First-principles data

Formula  Method  Remark  Theoretical smallest direct band-gap energy Eg,dir [eV]  Theoretical band gap including spin-orbit coupling [eV]  Theoretical lowest direct bandgap including spin-orbit interaction [eV]
double perovskite Ba₂ErSbO₆  HSE06  4f levels left out  5.57  5.56  5.56